Relaxed structures from a DFT study of O on Sb's site at the Al core of the 30° Shockley partial in AlSb (F-43m)

They can include metastable forms and reference structures, such as a clean host or a free molecule. Learned potentials proposed many of the starting structures, and made any amorphous part.

The defect in the dipole's cell (Al288OSb287, net moment 1 μB), relaxed in r2SCAN:
576
Lattice="23.3494 -21.4254 1.0394 22.1577 21.4254 -0.9375 0 0 17.4789" pbc="T T T"
Sb 13.605 10.25 -0.377
Al 31.291 11.155 -0.352
Al 28.831 7.561 -0.256
Sb 28.791 10.233 -0.258
Sb 18.737 6.684 -0.199
Sb 26.322 6.664 -0.181
Al 21.268 7.561 -0.17
Sb 21.23 10.236 -0.187
Al 16.147 11.134 -0.25
Al 23.756 11.119 -0.19
Sb 16.165 13.818 -0.221
Sb 23.75 13.795 -0.152
Al 18.706 14.698 -0.154
Al 26.269 14.684 -0.19
Sb 23.905 3.104 -0.074
Al 18.816 4.011 -0.125
Al 26.422 3.99 -0.102
Sb 18.762 17.376 -0.064
Sb 26.29 17.361 -0.105
Al 21.304 18.276 -0.043
Sb 14.13 -0.485 0.145
Sb 21.559 -0.442 0.091
Sb 29.366 -0.407 0.148
Al 24.09 0.436 0.096
Al 16.591 0.458 0.063
Al 31.901 0.654 0.128
Sb 19.156 -4.001 0.229
Al 21.675 -3.114 0.206
Sb 26.794 -3.988 0.257
Al 14.149 -3.166 0.302
Al 29.336 -3.096 0.335
Sb 31.903 -7.57 0.455
Al 11.686 -6.859 0.491
Sb 11.715 -4.23 0.504
Sb 9.134 -7.617 0.628
Al 34.385 -6.514 0.619
Sb 34.322 -3.767 0.646
Al 6.636 -3.153 0.764
Al 36.928 -3.048 0.926
Sb 6.683 -0.46 0.926
Al 4.228 0.479 1.037
Sb 44.842 -0.465 1.161
Al 42.333 0.442 1.225
Sb 36.944 -0.361 1.284
Sb 4.595 3.135 1.316
Al 7.168 4.003 1.396
Sb 7.23 6.682 1.503
Al 37.585 4.088 1.567
Sb 37.611 6.751 1.623
O 32.854 0.414 1.654
Al 9.784 7.537 1.716
Sb 12.444 3.071 1.834
Sb 35.049 3.358 1.753
Al 32.577 7.658 1.773
Sb 32.567 10.312 1.812
Al 12.334 11.171 1.782
Sb 14.912 6.681 1.883
Sb 30.101 6.698 1.92
Sb 17.424 10.248 1.947
Al 27.533 11.11 1.942
Sb 10.433 -0.666 1.993
Al 14.975 4.004 1.965
Al 30.219 4.025 2.013
Sb 22.536 6.67 2.023
Al 17.45 7.569 1.971
Al 25.059 7.552 2.005
Sb 25.015 10.226 1.991
Al 19.96 11.129 1.996
Sb 19.967 13.807 2.032
Sb 27.519 13.783 1.978
Al 22.497 14.694 2.044
Sb 20.096 3.116 2.082
Sb 27.713 3.101 2.075
Al 22.621 3.997 2.093
Sb 22.543 17.371 2.133
Al 25.069 18.276 2.108
Al 34.585 0.794 2.181
Al 22.9 -17.396 2.348
Sb 17.762 -0.444 2.306
Sb 25.435 -0.443 2.277
Al 12.824 0.445 2.26
Al 20.278 0.449 2.264
Al 27.991 0.43 2.29
Sb 20.378 -18.303 2.377
Sb 22.978 -14.719 2.435
Sb 22.962 -4.002 2.397
Al 17.893 -3.117 2.414
Al 25.492 -3.117 2.419
Al 17.966 -13.798 2.486
Al 25.507 -13.828 2.453
Sb 17.978 -11.127 2.523
Sb 25.541 -11.149 2.49
Al 28.074 -10.264 2.547
Al 20.496 -10.241 2.482
Sb 20.484 -7.566 2.471
Sb 28.078 -7.585 2.527
Al 15.428 -6.696 2.547
Al 23.007 -6.677 2.464
Sb 15.389 -4.022 2.502
Sb 30.595 -4.038 2.546
Al 30.616 -6.706 2.619
Al 10.397 -3.28 2.615
Sb 33.16 -11.192 2.712
Al 12.938 -10.272 2.659
Sb 12.926 -7.611 2.702
Sb 35.693 -7.555 2.775
Al 7.87 -6.753 2.831
Sb 7.881 -4.089 2.898
Al 32.997 -2.817 2.884
Al 38.237 -6.686 2.986
Al 8.15 0.454 2.997
Sb 38.276 -4.001 3.065
Al 40.838 -3.143 3.159
Sb 3.049 -0.466 3.229
Al 0.549 0.45 3.288
Sb 40.987 -0.46 3.356
Al 32.327 -0.221 3.364
Al 38.459 0.429 3.417
Sb 8.496 3.078 3.566
Sb 38.77 3.106 3.713
Al 36.358 7.614 3.83
Al 33.755 4.212 3.931
Sb 11.072 6.608 3.931
Sb 31.488 2.823 4.021
Al 11.078 3.905 3.951
Sb 33.817 6.844 3.956
Al 13.608 7.55 4.045
Sb 13.604 10.246 3.993
Al 31.306 11.147 4.024
Al 28.847 7.561 4.116
Sb 28.8 10.235 4.118
Al 16.141 11.143 4.119
Sb 16.153 13.831 4.144
Sb 16.267 3.114 4.192
Al 18.806 4.001 4.247
Al 26.422 3.984 4.237
Sb 18.728 6.676 4.171
Sb 26.334 6.662 4.183
Al 21.261 7.558 4.2
Sb 21.229 10.235 4.182
Al 23.756 11.121 4.181
Sb 23.759 13.8 4.217
Al 18.695 14.704 4.216
Al 26.282 14.692 4.181
Sb 23.904 3.104 4.282
Sb 18.742 17.382 4.305
Sb 26.331 17.373 4.262
Al 21.281 18.278 4.326
Sb 29.473 -0.459 4.41
Sb 21.587 -0.449 4.437
Al 24.105 0.435 4.42
Sb 24.143 -18.299 4.527
Al 26.684 -17.396 4.548
Al 16.429 0.451 4.457
Al 19.122 -17.401 4.573
Sb 26.766 -14.72 4.641
Al 21.716 -13.824 4.626
Sb 19.168 -4.013 4.595
Sb 26.76 -4.012 4.628
Al 21.683 -3.121 4.569
Sb 13.894 -0.466 4.569
Sb 19.195 -14.721 4.656
Al 29.308 -13.839 4.718
Sb 29.348 -11.159 4.744
Sb 21.745 -11.145 4.665
Al 16.718 -10.251 4.719
Al 24.272 -10.254 4.671
Sb 16.703 -7.58 4.716
Sb 24.27 -7.575 4.658
Al 19.217 -6.686 4.657
Al 26.803 -6.691 4.697
Al 14.105 -3.136 4.677
Al 29.295 -3.125 4.675
Sb 14.211 -11.155 4.809
Sb 31.904 -7.594 4.831
Al 31.89 -10.28 4.876
Al 11.626 -6.689 4.87
Sb 11.592 -3.991 4.889
Sb 34.467 -3.992 4.895
Sb 9.128 -7.61 5.003
Al 34.438 -6.673 4.952
Al 34.691 0.659 4.968
Al 6.699 -3.158 5.13
Sb 6.957 -0.475 5.238
Al 37.007 -3.107 5.26
Al 4.421 0.448 5.369
Sb 44.741 -0.461 5.533
Sb 37.111 -0.429 5.572
Al 42.224 0.445 5.588
Sb 4.625 3.119 5.675
Al 7.186 3.993 5.747
Al 37.518 4.039 5.899
Sb 7.24 6.674 5.861
Sb 35.01 3.152 6.003
Sb 37.588 6.71 5.994
Al 9.79 7.532 6.081
Sb 12.405 3.046 6.229
Al 30.235 3.868 6.187
Sb 30.12 6.583 6.247
Al 32.572 7.62 6.178
Sb 32.561 10.281 6.196
Al 12.341 11.15 6.166
Al 14.954 3.979 6.346
Sb 14.899 6.663 6.26
Al 17.44 7.559 6.341
Sb 17.419 10.241 6.311
Al 27.531 11.104 6.312
Sb 20.102 3.114 6.447
Sb 27.7 3.068 6.406
Sb 22.538 6.667 6.389
Al 25.062 7.544 6.366
Sb 25.013 10.22 6.36
Al 19.956 11.125 6.363
Sb 19.966 13.804 6.394
Sb 27.512 13.776 6.355
Al 22.496 14.695 6.407
Sb 32.821 -0.543 6.537
Al 27.959 0.397 6.511
Al 22.627 3.993 6.454
Sb 22.547 17.373 6.488
Al 25.072 18.282 6.461
Sb 17.788 -0.451 6.608
Sb 25.403 -0.464 6.601
Al 20.296 0.445 6.594
Sb 20.35 -18.306 6.746
Al 22.879 -17.399 6.718
Sb 22.966 -14.722 6.804
Al 25.497 -13.827 6.823
Sb 20.471 -7.579 6.846
Al 22.994 -6.691 6.835
Sb 15.389 -4.035 6.842
Sb 22.942 -4.016 6.771
Al 17.892 -3.124 6.767
Al 25.467 -3.135 6.783
Al 12.678 0.428 6.815
Al 17.944 -13.823 6.854
Sb 25.536 -11.15 6.859
Sb 17.964 -11.147 6.896
Al 20.483 -10.255 6.855
Al 28.071 -10.27 6.919
Sb 28.075 -7.592 6.897
Al 15.428 -6.709 6.901
Sb 30.6 -4.035 6.896
Al 12.93 -10.293 6.994
Sb 12.925 -7.63 6.996
Al 30.613 -6.709 6.993
Al 33.156 -3.141 7.028
Sb 33.163 -11.2 7.084
Sb 35.706 -7.584 7.17
Al 7.863 -6.764 7.212
Al 10.372 -3.277 7.193
Sb 7.859 -4.104 7.306
Al 38.241 -6.687 7.369
Sb 38.279 -3.999 7.464
Al 40.833 -3.129 7.539
Sb 3.082 -0.456 7.516
Al 0.574 0.453 7.588
Al 7.995 0.481 7.554
Sb 10.371 -0.659 7.811
Sb 40.911 -0.442 7.754
Al 38.369 0.484 7.843
Sb 8.458 3.108 7.958
Sb 38.72 3.143 8.083
Al 36.346 7.608 8.199
Al 11.055 3.919 8.336
Al 33.848 4.003 8.276
Sb 11.063 6.616 8.307
Sb 33.849 6.689 8.311
Al 13.605 7.546 8.423
Al 28.855 7.498 8.444
Sb 13.608 10.239 8.376
Al 31.291 11.135 8.389
Sb 31.376 3.096 8.485
Sb 26.331 6.641 8.542
Sb 18.735 6.684 8.54
Sb 28.801 10.185 8.467
Al 16.147 11.133 8.489
Al 23.752 11.118 8.548
Sb 16.167 13.818 8.513
Al 26.263 14.687 8.549
Sb 16.289 3.115 8.561
Sb 23.907 3.094 8.645
Al 18.818 4.01 8.613
Al 26.43 3.963 8.595
Al 21.267 7.56 8.568
Sb 21.225 10.237 8.552
Sb 23.744 13.796 8.587
Al 18.706 14.703 8.582
Sb 26.284 17.363 8.635
Al 31.566 0.441 8.677
Sb 18.764 17.382 8.665
Al 21.303 18.282 8.69
Sb 21.556 -0.451 8.805
Sb 29.083 -0.49 8.796
Al 24.088 0.424 8.774
Al 16.595 0.458 8.804
Sb 24.15 -18.298 8.882
Al 19.093 -17.403 8.94
Al 26.691 -17.398 8.902
Al 21.665 -3.123 8.94
Sb 14.133 -0.487 8.886
Sb 19.186 -14.725 9.026
Sb 26.769 -14.723 9
Al 21.709 -13.83 8.996
Sb 21.742 -11.153 9.034
Al 24.267 -10.263 9.042
Sb 24.261 -7.588 9.027
Al 19.2 -6.687 9.028
Sb 19.147 -4.011 8.966
Sb 26.748 -4.032 8.988
Al 14.149 -3.169 9.042
Al 29.283 -3.155 9.037
Al 29.314 -13.849 9.081
Sb 29.351 -11.165 9.113
Al 16.701 -10.257 9.089
Sb 16.683 -7.582 9.088
Al 26.791 -6.706 9.064
Sb 14.185 -11.144 9.178
Al 31.892 -10.281 9.246
Sb 31.906 -7.59 9.204
Al 11.684 -6.867 9.23
Sb 11.714 -4.236 9.244
Al 34.441 -6.66 9.329
Sb 34.472 -3.965 9.28
Sb 9.133 -7.634 9.369
Al 6.631 -3.151 9.504
Al 37.021 -3.076 9.669
Sb 6.677 -0.458 9.664
Al 4.22 0.48 9.772
Sb 44.826 -0.458 9.871
Al 42.311 0.448 9.911
Sb 37.154 -0.408 10.069
Sb 4.592 3.135 10.054
Al 7.165 4.003 10.137
Sb 7.228 6.681 10.244
Al 37.551 4.082 10.319
Sb 37.608 6.743 10.368
Sb 35.051 3.246 10.501
Al 9.783 7.536 10.459
Al 32.591 7.604 10.502
Sb 32.57 10.27 10.543
Al 12.338 11.159 10.541
Sb 12.447 3.07 10.576
Sb 14.912 6.684 10.634
Sb 30.101 6.663 10.649
Sb 10.432 -0.666 10.737
Al 14.977 4.005 10.71
Al 30.167 3.986 10.705
Al 25.067 7.537 10.732
Al 17.451 7.57 10.712
Sb 17.422 10.25 10.689
Sb 25.017 10.215 10.723
Al 19.958 11.131 10.736
Al 27.537 11.095 10.659
Sb 27.518 13.772 10.707
Sb 20.104 3.111 10.818
Sb 27.667 3.091 10.81
Al 22.632 3.987 10.824
Sb 22.542 6.662 10.756
Sb 19.96 13.811 10.773
Al 22.491 14.698 10.783
Al 25.061 18.279 10.847
Sb 32.737 -0.47 10.93
Sb 22.534 17.376 10.873
Sb 25.327 -0.468 10.999
Sb 17.779 -0.445 11.044
Al 12.825 0.444 11.002
Al 20.301 0.444 11
Al 27.833 0.423 10.978
Sb 20.359 -18.301 11.099
Al 22.886 -17.399 11.077
Sb 22.942 -4.018 11.135
Sb 22.973 -14.723 11.169
Al 17.96 -13.805 11.228
Al 25.503 -13.833 11.19
Sb 25.537 -11.155 11.229
Al 20.489 -10.249 11.222
Sb 20.472 -7.575 11.21
Al 22.994 -6.691 11.203
Sb 15.389 -4.027 11.241
Al 17.894 -3.12 11.154
Al 25.467 -3.139 11.153
Sb 17.972 -11.134 11.262
Al 28.071 -10.272 11.286
Sb 28.069 -7.595 11.265
Al 15.426 -6.704 11.285
Sb 30.564 -4.031 11.273
Al 12.934 -10.287 11.396
Sb 12.924 -7.623 11.439
Al 30.602 -6.707 11.36
Al 10.396 -3.282 11.354
Al 33.083 -3.092 11.365
Al 35.047 0.721 11.362
Sb 33.16 -11.194 11.458
Sb 35.708 -7.572 11.547
Al 7.867 -6.755 11.564
Sb 7.879 -4.09 11.635
Al 38.255 -6.706 11.737
Al 8.145 0.455 11.736
Sb 38.311 -4.027 11.827
Al 40.868 -3.146 11.908
Sb 3.035 -0.461 11.962
Al 0.531 0.454 12.016
Sb 41.125 -0.475 12.109
Al 38.637 0.413 12.188
Sb 8.496 3.078 12.306
Sb 38.784 3.111 12.451
Al 36.365 7.622 12.574
Al 11.078 3.905 12.691
Al 33.868 4.189 12.701
Sb 11.073 6.608 12.673
Sb 33.83 6.828 12.702
Al 31.309 11.146 12.745
Al 13.605 7.559 12.797
Al 28.838 7.57 12.836
Sb 28.799 10.242 12.842
Sb 13.599 10.26 12.759
Sb 16.275 3.112 12.932
Sb 31.434 3.112 12.888
Sb 18.734 6.674 12.909
Sb 26.331 6.661 12.923
Al 21.268 7.555 12.936
Sb 21.231 10.233 12.918
Al 16.143 11.14 12.867
Al 23.759 11.118 12.914
Sb 16.153 13.824 12.904
Al 26.282 14.688 12.911
Sb 23.9 3.101 13.03
Al 18.814 3.998 12.986
Al 26.411 3.985 12.994
Sb 23.759 13.798 12.951
Al 18.695 14.701 12.966
Sb 26.328 17.371 12.997
Sb 18.74 17.379 13.067
Al 21.28 18.277 13.077
Sb 29.065 -0.465 13.214
Sb 21.593 -0.449 13.194
Al 16.442 0.449 13.196
Al 24.111 0.435 13.199
Al 31.556 0.428 13.167
Sb 24.135 -18.295 13.259
Al 19.127 -17.396 13.31
Al 26.678 -17.393 13.284
Sb 19.17 -4.011 13.337
Al 21.685 -3.122 13.315
Sb 13.903 -0.466 13.308
Sb 19.205 -14.717 13.394
Sb 26.766 -14.717 13.38
Al 21.723 -13.822 13.365
Sb 21.747 -11.144 13.404
Al 24.272 -10.256 13.41
Sb 24.262 -7.58 13.397
Al 19.218 -6.684 13.398
Al 26.792 -6.699 13.436
Sb 26.744 -4.025 13.364
Al 14.107 -3.136 13.414
Al 29.271 -3.13 13.425
Al 29.308 -13.832 13.457
Sb 14.215 -11.149 13.55
Sb 29.351 -11.149 13.485
Al 16.722 -10.247 13.46
Sb 16.705 -7.577 13.456
Al 31.893 -10.26 13.615
Sb 31.911 -7.566 13.57
Al 11.627 -6.688 13.605
Sb 11.594 -3.991 13.625
Sb 34.459 -3.898 13.623
Sb 9.129 -7.611 13.732
Al 34.437 -6.606 13.69
Al 6.696 -3.157 13.866
Al 37.046 -3.101 14.01
Sb 6.947 -0.472 13.975
Al 35.109 0.727 13.981
Al 4.41 0.451 14.106
Sb 44.778 -0.464 14.292
Sb 37.429 -0.47 14.399
Al 42.275 0.449 14.366
Sb 4.621 3.123 14.413
Al 7.183 3.997 14.485
Sb 7.24 6.679 14.6
Al 37.6 4.1 14.658
Sb 37.631 6.76 14.737
Sb 35.114 3.263 14.836
Al 9.79 7.542 14.819
Al 32.577 7.663 14.902
Sb 32.565 10.316 14.927
Al 12.323 11.209 14.917
Sb 12.406 3.045 14.966
Al 30.155 4.04 15.036
Sb 14.903 6.661 15
Sb 30.092 6.709 15.019
Al 27.531 11.11 15.044
Al 14.956 3.977 15.083
Sb 22.54 6.668 15.13
Al 25.062 7.549 15.109
Al 17.445 7.557 15.08
Sb 17.424 10.237 15.055
Sb 25.015 10.224 15.097
Al 19.961 11.121 15.103
Sb 19.971 13.8 15.138
Sb 27.513 13.781 15.088
Al 22.501 14.692 15.147
Sb 20.105 3.115 15.192
Sb 27.675 3.102 15.191
Al 22.63 3.995 15.205
Sb 22.55 17.37 15.233
Al 25.076 18.279 15.202
Al 20.304 0.448 15.348
Sb 17.795 -0.449 15.353
Sb 25.395 -0.447 15.422
Sb 33.014 -0.342 15.351
Al 27.93 0.439 15.442
Sb 20.363 -18.298 15.485
Al 22.889 -17.393 15.459
Sb 22.975 -14.716 15.544
Sb 22.957 -4.004 15.516
Al 17.897 -3.121 15.509
Al 25.484 -3.121 15.539
Al 12.678 0.428 15.55
Al 17.98 -13.791 15.594
Al 25.504 -13.817 15.564
Sb 17.983 -11.121 15.637
Sb 25.544 -11.139 15.599
Al 20.5 -10.238 15.595
Sb 20.482 -7.564 15.588
Sb 28.085 -7.571 15.635
Al 15.434 -6.7 15.641
Al 23.005 -6.679 15.578
Sb 15.393 -4.028 15.582
Sb 30.603 -3.981 15.64
Al 12.938 -10.275 15.731
Al 28.079 -10.252 15.659
Sb 12.929 -7.615 15.734
Al 30.619 -6.666 15.726
Sb 33.162 -11.186 15.821
Al 33.124 -3.004 15.751
Sb 35.668 -7.501 15.942
Al 7.865 -6.763 15.943
Al 10.373 -3.276 15.929
Sb 7.86 -4.102 16.04
Al 38.23 -6.683 16.124
Sb 38.251 -4.001 16.238
Al 40.819 -3.133 16.301
Sb 3.091 -0.459 16.264
Al 7.993 0.481 16.29
Al 0.586 0.453 16.351
Sb 10.37 -0.658 16.545
Sb 40.991 -0.454 16.553
Al 38.472 0.474 16.672
Sb 8.457 3.108 16.694
Sb 38.773 3.145 16.833
Al 36.375 7.654 16.935
Al 33.864 4.161 17.02
Sb 11.063 6.619 17.042
Al 11.055 3.92 17.071
Sb 33.859 6.813 17.054
Sb 31.404 3.236 17.233
Al 13.603 7.554 17.154
Sb 16.289 3.114 17.298
Sb 24.154 -18.296 17.626
Al 26.695 -17.394 17.644
Al 19.133 -17.393 17.693
Sb 26.773 -14.717 17.741
Al 21.725 -13.817 17.738
Sb 19.206 -14.713 17.769
Al 29.317 -13.84 17.82
Sb 21.757 -11.138 17.775
Al 16.718 -10.234 17.829
Al 24.282 -10.244 17.782
Sb 16.693 -7.563 17.829
Sb 24.284 -7.564 17.767
Al 19.211 -6.675 17.769
Al 26.816 -6.67 17.806
Sb 29.355 -11.154 17.852
Sb 14.201 -11.106 17.919
Al 31.895 -10.264 17.98
